Calculated properties

When K2Se5 (potassium pentaselenide) [P2_12_12_1] is calculated with hybrid DFT (HSE06), the computed min. direct gap is 1.63 eV and the computed E_g^SOC is 1.56 eV. When Tl5I4Br [Immm] is calculated with hybrid DFT (HSE06), the computed min. direct gap is 2.57 eV, the computed E_g^SOC is 2.23 eV and the computed minimum vertical band gap in the presence of SOC is 2.23 eV. We ran r2SCAN+rVV10 on YNa2SbSe4 [P2/m] and found that its computed min. direct gap is 1.66 eV and its computed E_g^SOC is 1.40 eV. We ran hybrid DFT (HSE06) on PuSmN2Br [P2_1/m] (remark: 4f levels left out) and found that its computed min. direct gap is 1.81 eV. When Y2H2Br3Cl [P3m1] is calculated with hybrid DFT (HSE06), the computed min. direct gap is 4.80 eV and the computed E_g^SOC is 4.70 eV. We ran r2SCAN+rVV10 on LiCsTeI6 [P312] and found that its computed min. direct gap is 2.27 eV and its computed E_g^SOC is 1.79 eV. When RbKSeS [P3m1] is calculated with hybrid DFT (HSE06), the computed min. direct gap is 2.43 eV and the computed E_g^SOC is 1.95 eV. We ran hybrid DFT (HSE06) on Sr2K2TeO6 [C2/m] and found that its computed min. direct gap is 4.06 eV, its computed E_g^SOC is 4.00 eV and its computed minimum vertical band gap in the presence of SOC is 4.06 eV. When V2Dy5O12 [P-1] is calculated with hybrid DFT (HSE06) (remark: 4f levels left out), the computed min. direct gap is 1.77 eV. We ran hybrid DFT (HSE06) on NaAs [P2_12_12_1] and found that its computed min. direct gap is 1.21 eV and its computed E_g^SOC is 1.13 eV. We ran hybrid DFT (HSE06) on BaGeS3 [C2/m] and found that its computed min. direct gap is 3.22 eV and its computed E_g^SOC is 3.20 eV. We ran hybrid DFT (HSE06) on Pu2Br3F [C2/m] and found that its computed min. direct gap is 0.29 eV. We ran hybrid DFT (HSE06) on SnTl2CdPo4 [I-42m] and found that its computed min. direct gap is 0.45 eV, its computed E_g^SOC is 0.12 eV and its computed minimum vertical band gap in the presence of SOC is 0.14 eV. When In5FrS8 [C2/m] is calculated with hybrid DFT (HSE06), the computed min. direct gap is 2.32 eV, the computed E_g^SOC is 2.26 eV and the computed minimum vertical band gap in the presence of SOC is 2.32 eV. When Ba2PdPuO6 [R-3] is calculated with r2SCAN+U, the computed min. direct gap is 0.90 eV and the computed E_g^SOC is 0.76 eV. We ran hybrid DFT (HSE06) on AgPaSe3 [C2/m] and found that its computed min. direct gap is 1.78 eV, its computed E_g^SOC is 1.64 eV and its computed minimum vertical band gap in the presence of SOC is 1.64 eV.